Calculated properties

| Crystal | Space group | Case | Theory | Ionization energy [eV] |
|---|---|---|---|---|
| CaAg2GeS4 (100) | I222, #23 | 16.9 Å film | PBEsol+D3(BJ) | 5.16 |
| Ga5N2P2Sb | R3m | (11-20) surface, 7.3 Å film | r2SCAN+SOC | 4.62 |
| MgTe | R-3m, #166 | 2D form, 2 layers | HSEsol | 6.31 |
| As2Te3 | - | sheet | optPBE-vdW | 5.07 |
| Pb4SnSe2Te3 (010) | Imm2, #44 | 9.5 Å film | GGA-PBEsol | 4.36 |
| BaPdO3 (10-10) | P6_3mc, #186 | 4.9 Å film | HSE06 | 4.56 |
| LiBaGaP2 | C2/m | (001) surface, 8.3 Å film | GGA-PBEsol | 3.21 |
| LiAlTe2 (110) | I-42d, #122 | 20.2 Å film | TASK | 6.06 |
| Rb2MgHF3 | - | (100) film, about 10 Å thick ({100} on the underlying tetragonal axes), with Tl for the outermost Rb | SOGGA | 5.00 |
| SrCaCr2O8 (100) | I-4m2, #119 | 3.7 Å film | HSEsol | 8.18 |
| SrRu2O6 | P63/mcm | (10-11) surface, 4.1 Å film | WC | 5.38 |
| Zn4SSe2Te (11-20) | R3m, #160 | 4.0 Å film | r²SCAN | 5.99 |